DFT results

| formula | system | method | remark | number of cleaved back bonds in the supercell |
|---|---|---|---|---|
| initially bare AlN(10-10), after replacing 4.3 N per nm² by 3 F each | 0.93 nm² cell | r2SCAN+rVV10 | a rebuilt layer, which a real surface needn't reach | 2 |